Computed values

| Formula | Functional | Remark | Result |
|---|---|---|---|
| amorphous Te0.32Ge0.27As0.23Sb0.18 | r²SCAN with HSE06's shift | a learned potential made the glass; this method failed a lab check: Tauc gap, between like materials | theoretical band gap energy by the Tauc method 0.416 eV |
| amorphous Zr0.5Ti0.45Ba0.05O1.95 | r²SCAN with HSE06's shift | a learned potential made the glass | theoretical band gap energy by the Tauc method 4.28 eV; index of refraction at 633 nm 2.243 |
| amorphous Si0.41Ca0.25B0.19Al0.15O1.58 | r²SCAN with HSE06's shift | a learned potential made the glass | theoretical band gap energy by the Tauc method 6.60 eV; index of refraction at 633 nm 1.575 |
| amorphous Hf0.83Ta0.12La0.05Ox | r²SCAN with HSE06's shift | a learned potential made the glass | theoretical band gap energy by the Tauc method 5.20 eV; index of refraction at 633 nm 2.105 |
| amorphous Pb0.5Bi0.28W0.1Te0.12O1.46 | r²SCAN with HSE06's shift | a learned potential made the glass | theoretical band gap energy by the Tauc method 3.04 eV; index of refraction at 633 nm 2.263 |
| amorphous Si0.62Zn0.22P0.16O1.86 | r²SCAN with HSE06's shift | a learned potential made the glass | theoretical band gap energy by the Tauc method 5.37 eV; index of refraction at 633 nm 1.519 |
| amorphous silicon magnesium oxynitride (Si0.9Mg0.1O1.502N0.265) | r²SCAN with HSE06's shift | a learned potential made the glass | theoretical band gap energy by the Tauc method 5.86 eV; index of refraction at 633 nm 1.563 |
| amorphous hafnium aluminum oxynitride (Hf0.88Al0.12O0.95N0.66) | r²SCAN with HSE06's shift | a learned potential made the glass | theoretical band gap energy by the Tauc method 3.40 eV; index of refraction at 633 nm 2.371 |
| amorphous B0.43Y0.33Si0.24O1.62 | r²SCAN with HSE06's shift | a learned potential made the glass | theoretical band gap energy by the Tauc method 6.65 eV; index of refraction at 633 nm 1.676 |
| amorphous Ta0.55Hf0.45O2.27 | r²SCAN with HSE06's shift | a learned potential made the glass | theoretical band gap energy by the Tauc method 4.85 eV; index of refraction at 633 nm 2.087 |
| amorphous Sb21Si15Te64 | r²SCAN with HSE06's shift | a learned potential made the glass; this method failed a lab check: Tauc gap, between like materials | theoretical band gap energy by the Tauc method 0.945 eV |
| amorphous Ti0.6Nb0.23La0.17O2.03 | r²SCAN with HSE06's shift | a learned potential made the glass | theoretical band gap energy by the Tauc method 4.16 eV; index of refraction at 633 nm 2.291 |
| amorphous Si94B6 oxynitride with 60% N | r²SCAN with HSE06's shift | a learned potential made the glass | theoretical band gap energy by the Tauc method 4.81 eV; index of refraction at 633 nm 1.822 |
| amorphous As30Sb8Te42Se20 | r²SCAN with HSE06's shift | a learned potential made the glass; this method failed a lab check: Tauc gap, between like materials | theoretical band gap energy by the Tauc method 0.935 eV |
| amorphous Ta50Pb25Ti25 oxide | r²SCAN with HSE06's shift | a learned potential made the glass | theoretical band gap energy by the Tauc method 3.99 eV; index of refraction at 633 nm 2.195 |
| amorphous Se0.63S0.2As0.17 | r²SCAN with HSE06's shift | a learned potential made the glass; this method failed a lab check: Tauc gap, between like materials | theoretical band gap energy by the Tauc method 1.58 eV |
| amorphous Ta0.5Ti0.3Te0.2O2.25 | r²SCAN with HSE06's shift | a learned potential made the glass | theoretical band gap energy by the Tauc method 4.26 eV; index of refraction at 633 nm 2.155 |
| amorphous Ta0.86La0.14Ox | r²SCAN with HSE06's shift | a learned potential made the glass | theoretical band gap energy by the Tauc method 4.76 eV; index of refraction at 633 nm 2.046 |
| amorphous Se0.61Sb0.25Ag0.07Ge0.07 | r²SCAN with HSE06's shift | a learned potential made the glass; this method failed a lab check: Tauc gap, between like materials | theoretical band gap energy by the Tauc method 1.37 eV |
| amorphous Si64Ca28Al8 oxynitride with 40% N | r²SCAN with HSE06's shift | a learned potential made the glass | theoretical band gap energy by the Tauc method 5.38 eV; index of refraction at 633 nm 1.777 |
| amorphous Si71B13Al8Y8 oxide | r²SCAN with HSE06's shift | a learned potential made the glass | theoretical band gap energy by the Tauc method 7.03 eV; index of refraction at 633 nm 1.516 |
| amorphous Se0.55Ge0.3As0.15 | r²SCAN with HSE06's shift | a learned potential made the glass; this method failed a lab check: Tauc gap, between like materials | theoretical band gap energy by the Tauc method 1.33 eV |
| amorphous Si0.64B0.24Al0.07Na0.05O1.77 | r²SCAN with HSE06's shift | a learned potential made the glass | theoretical band gap energy by the Tauc method 7.67 eV; index of refraction at 633 nm 1.460 |
| amorphous silicon yttrium aluminum oxynitride (Si0.45Y0.31Al0.24O1.05N0.45) | r²SCAN with HSE06's shift | a learned potential made the glass | theoretical band gap energy by the Tauc method 4.95 eV; index of refraction at 633 nm 1.865 |
| amorphous Al69Y31 oxynitride with 30% N | r²SCAN with HSE06's shift | a learned potential made the glass | theoretical band gap energy by the Tauc method 4.32 eV; index of refraction at 633 nm 1.926 |
| amorphous Ta0.54La0.3Nb0.16O2.2 | r²SCAN with HSE06's shift | a learned potential made the glass | theoretical band gap energy by the Tauc method 4.61 eV; index of refraction at 633 nm 2.093 |
| amorphous arsenic-selenium (40 at.% As and 60 at.% Se) | r²SCAN with HSE06's shift | a learned potential made the glass; this method failed a lab check: Tauc gap, between like materials | theoretical band gap energy by the Tauc method 1.57 eV |
| amorphous La0.4Hf0.38Ta0.22O1.91 | r²SCAN with HSE06's shift | a learned potential made the glass | theoretical band gap energy by the Tauc method 5.22 eV; index of refraction at 633 nm 2.086 |
| amorphous Ta0.55Te0.45O2.27 | r²SCAN with HSE06's shift | a learned potential made the glass | theoretical band gap energy by the Tauc method 4.07 eV; index of refraction at 633 nm 2.099 |
| amorphous Sb0.35Se0.3As0.2Sn0.15 | r²SCAN with HSE06's shift | a learned potential made the glass; this method failed a lab check: Tauc gap, between like materials | theoretical band gap energy by the Tauc method 0.379 eV |
| amorphous Ge37Si5Se58 | r²SCAN with HSE06's shift | a learned potential made the glass; this method failed a lab check: Tauc gap, between like materials | theoretical band gap energy by the Tauc method 1.29 eV |
| amorphous Si0.63Sr0.21K0.16O1.55 | r²SCAN with HSE06's shift | a learned potential made the glass | theoretical band gap energy by the Tauc method 6.15 eV; index of refraction at 633 nm 1.554 |